Simulation summary

Crystal; Symmetry; Functional; Minimum optical phonon frequency ω_min at the Γ point (imaginary modes negative) [1/cm]
Li-Ag-Cd compound Li2AgCd; F-43m, #216; DFT (PBEsol); 124.6
indium titanium fluoride InTiF4; P-43m, #215; DFT (PBEsol); -147.0
hafnium titanium carbide Hf2TiC3; Cmmm, #65; PET-MAD-S 1.6 (machine-learned potential); 126.7
Co-Ni-Cu compound CoNiCu; P3m1, #156; SevenNet-0 (machine-learned potential); 81.83
ordered InTe0.5Se0.5; R3m, #160; DFT-LDA; 36.36
Cu-Zn-Al compound CuZnAl4; I422, #97; PET-OMAD-S (machine-learned potential); 113.8
ordered Mg0.5Hg0.5S; R3m, #160; PET-OMat-S (machine-learned potential); 45.98
Pd-Ni compound PdNi3; P21/m, #11; SevenNet-l3i5 (machine-learned potential); 101.7
GaAl2AsSb2; P3m1, #156; PET-OMat-S (machine-learned potential); 43.39
TiMo3CN; Imm2, #44; MACE-MPA-0 (machine-learned potential); 100.6
ordered Sc0.8Ga0.2N; C2/m, #12; DFT (PBEsol); 116.6
Li2ZnGeO4; C2/m; rigid-ion Morse (force field); 176.7
SnSi2Ge3; Imm2; DFT (PBEsol); 62.81
Li-Zr-Nb-Cu compound LiZrNbCu; Pmm2, #25; MACE-MPA-0 (machine-learned potential); 37.55
rubidium carbide RbC8; P6/mmm, #191; MACE-MPA-0 (machine-learned potential); -114.7
magnesium tantalum niobium oxide MgTaNbO6; P-421m, #113; MACE-MPA-0 (machine-learned potential); -69.54